compound  space group  case  method  remark  result
amorphous phase of In-Ga-Zn-O with 1:3:2 cation stoichiometry  -  O atom (bonded to 1 In and 2 Ga at 1.83 to 2.30 Å), undefected host, quenched structure no. 3  LAK on r²SCAN geometries  such values missed their lab check; a learned potential made the glass  ¹⁷O QCC (C_Q) -2.64 MHz
HF adsorbed on bare anatase TiO2(101)  -  coverage 0.86 per nm², intact  rev-vdW-DF2//r²SCAN+rVV10  not checked against measurements  electronic adsorption energy ΔE$_{ads}$, exothermic negative -0.57 eV
RhAl  Pm$\bar{3}$m  Al interstitial, (Al-Al)_Al dumbbell interstitial, ~⟨01-1⟩ orientation  r2SCAN meta-GGA  -  relaxation volume V$_{rel}$ calculated with a supercell of 108 lattice sites 26.7 Å³
additional Ru atom in F-doped silica glass (SiOF) with 7% F  -  mean of per-cell minimum-energy sites  r²SCAN+rVV10 on r²SCAN geometries  not checked against measurements; the glass is a bond-switching model  (+2/+1) defect level above the top of the valence band 1.37 eV; (+1/0) defect level above the top of the valence band 3.72 eV; acceptor ionization energy (0/-1) 4.68 eV